TaNbC2 in P4/mmm, neutral Nb-on-Ta antisite, 32-atom cell, from the pure elements | PBEsol | ΔEf 0.1 eV
MgZn2Te3 in Pmm2, neutral Zn vacancy (site 2 of 3), 24-atom cell, from the pure elements | PBE | ΔEf 2.5 eV
15R-SiC in R3m, neutral C vacancy (site 1 of 5), 40-atom cell, Si-rich | revPBE+D3(BJ) (remark: doubtful: it includes the strain energy of another functional's geometry) | ΔEf 3.7 eV
ReO3-type tungsten trioxide, neutral O vacancy, W-rich limit, 32-atom supercell | TPSS (remark: doubtful: it includes the strain energy of another functional's geometry) | ΔEf 0.5 eV
wurtzite beryllium telluride, neutral Be interstitial, Be-rich limit, 48-atom supercell | PBEsol | ΔEf 3.7 eV
RuMoV2 in Fm-3m, neutral Ru vacancy, 32-atom supercell, referenced to the pure elements | PET-MAD-S 1.6 (machine-learned potential) | ΔEf 3.7 eV
Sc3C2F in P-3m1, neutral Sc vacancy (6-fold site), 24-atom supercell, referenced to the pure elements | PBEsol | ΔEf 8.9 eV
ordered In0.2Al0.8Sb in Cm, neutral Al vacancy (site 4 of 4), 30-atom supercell, referenced to the pure elements | PET-OMat-S (machine-learned potential) | ΔEf 1.7 eV
ordered Cd0.5Hg0.5Te in P3m1, neutral interstitial H, 36-atom supercell, referenced to the pure elements | r2SCAN+rVV10 (remark: doubtful: it includes the strain energy of another functional's geometry) | ΔEf 1.6 eV
NbYBe2Si2 in P-3m1, neutral Be-on-Si antisite defect, 24-atom supercell, +2% in-plane biaxial strain, (0001)-oriented in the ordered crystal's frame, pure-element reservoirs | PBEsol | ΔEf 1.3 eV
Co3NiSi8 in Cmmm, neutral Si interstitial, 24-atom supercell, referenced to the pure elements | MACE-MPA-0 (machine-learned potential) | ΔEf 3.2 eV
Ga2O3 in P-1, neutral O interstitial, 30-atom cell, Ga-rich | MACE-MPA-0+D3(BJ) (machine-learned potential) | ΔEf 5.5 eV
Sc3Al2N5 in R-3m, neutral Sc vacancy (site 2 of 2), 40-atom cell, from the pure elements | PBEsol | ΔEf 9.2 eV
In3GaPSb3 in Pmm2, neutral Ga-on-Sb antisite (site 2 of 3), 32-atom cell, from the pure elements | r2SCAN (remark: doubtful: it includes the strain energy of another functional's geometry) | ΔEf 1.3 eV
ordered Ba0.2Sr0.8 in R-3m, neutral Sr vacancy (next to 3 Ba and 9 Sr), Sr-rich limit, 35-atom supercell | optB88-vdW (remark: doubtful: it includes the strain energy of another functional's geometry) | ΔEf 1.7 eV
ordered GaP0.5Sb0.5 in R3m, neutral Sb interstitial, 28-atom supercell, referenced to the pure elements | PET-OMat-S (machine-learned potential) | ΔEf 2.6 eV